Computed values

crystal; symmetry; case; method; remark; result; experimental value
tetragonal Ag₈Pd; #139; -; EAM (force field); -; volume 16.8 Å³ per atom; -
tetragonal In₂SnTi₅; #139; neutral indium-on-titanium antisite (next to 4 Sn and 8 Ti), 40-atom cell, from the pure elements; LDA; doubtful: it includes the strain energy of another functional's geometry; formation energy 0.02 eV; -
orthorhombic AlGa₃La₃; #44; -; GGA-PBEsol; -; "longitudinal speed of sound in a polycrystal 3.801 km/s; transverse speed of sound in a polycrystal 1.999 km/s; elastic Debye temperature 226.2 K"; -
tetragonal Fe₂PdTi₃; #123; (110) surface, 4.1 Å film; r²SCAN; -; work function 4.22 eV; -
hexagonal Ge₃Zr₅; #193; tin substituting for zirconium (8-fold site), 1 in 20; HSE; -; density of states within about 0.4 eV of the Fermi level 0.390 states/eV per atom; -
cubic Ba₂MgO₆Ru; #225; tin substituting for magnesium, 1 in 4; r²SCAN; not the ground state; "density of states within about 0.4 eV of the Fermi level 0.247 states/eV per atom; spin polarisation near the Fermi level 97.56 %; net spin moment of the cell 10 μB; largest spin moment on one atom 1.434 μB"; -
tetragonal O₅SiV₂; #141; cadmium substituting for vanadium, 1 in 8; HSE; doubtful: it includes the strain energy of another functional's geometry; substitution energy 4.66 eV; -
orthorhombic CoCrP; #62; (010) surface, 3.5 Å film; HSE; doubtful: it includes the strain energy of another functional's geometry; surface energy 1.85 J/m²; -
WTiMo2Te8; P1; neutral Ti-on-Mo antisite (site 1 of 2), 24-atom cell, from the pure elements; r²SCAN+rVV10; -; formation energy -0.69 eV; -
alpha-O₃W; #129; -; HSE; -; formation energy -2.12 eV per atom; O3W (monoclinic, P21/c): formation enthalpy -842.7 kJ/mol (298 K)
tetragonal O₄SiZn₂; #122; bismuth substituting for zinc, 1 in 8; r²SCAN+rVV10; -; substitution energy 3.91 eV; -
tetragonal F₃Fe; #141; ruthenium substituting for iron, 1 in 8; HSE; doubtful; calculated widest gap near the Fermi level 2.060 eV; -
orthorhombic CoMo₃Ni₂Si₃; #44; (100) surface, 5.5 Å film; r²SCAN; -; "mean distance to the nearest neighbour 2.308 Å; distance between the film's outermost nuclei 4.232 Å; shortest distance between two atoms 2.204 Å"; -
cubic Al₂In₆O₈Pt; #225; -; GGA-PBEsol; -; "Poisson's ratio (Hill average) 0.320; longitudinal speed of sound in a polycrystal 5.520 km/s; transverse speed of sound in a polycrystal 2.843 km/s; elastic Debye temperature 388.9 K"; -
rhombohedral AgF₆K; #166; (112̄0) surface, 11.5 Å film; HSE; -; "mean distance to the nearest neighbour 2.003 Å; distance between the film's outermost nuclei 10.53 Å; shortest distance between two atoms 1.873 Å"; -
orthorhombic Al₅AuPtSr; #44; (100) surface, 4.1 Å film; r²SCAN+D3(BJ)-ATM; -; surface energy 1.37 J/m²; -
monoclinic FFrO₂Se; #11; -; HSE; -; volume 25.8 Å³ per atom; -
monoclinic AlCoCu; #11; (100) surface, 15.4 Å film; GGA-PBEsol; -; magnetic moment 0.43 μB per atom; -
Mn5Si3-type Si₃V₅; -; iron substituting for vanadium (8-fold site), 1 in 20; GGA-PBEsol; -; "density of states within about 0.4 eV of the Fermi level 0.954 states/eV per atom; spin polarisation near the Fermi level 0.97 %; net spin moment of the cell 2.082 μB; largest spin moment on one atom 0.405 μB"; -
triclinic ordered PbS₀.₂₅Se₀.₇₅; #2; antimony substituting for sulfur, 1 in 4; optB86b-vdW; -; "calculated widest gap near the Fermi level 0.214 eV; calculated gap between filled and empty levels 0.000 eV"; -
FeCoNi2; P4/mmm; neutral Fe-on-Co antisite, 32-atom cell, from the pure elements; GGA-PBEsol; -; formation energy 0.03 eV; -
orthorhombic O₃SiZn; #30; (010) surface, 10.8 Å film; HSE; -; ionization energy 7.79 eV; -
tetragonal GeHfTa; #129; (101) surface, 10.2 Å film; rev-vdW-DF2; -; work function 3.61 eV; -
HAlSO5; C2/c; Ge substituting for Al, 1 in 4; DD-RSH-CAM; -; "calculated gap between filled and empty levels 3.646 eV; net spin moment of the cell 1 μB; largest spin moment on one atom 0.450 μB"; -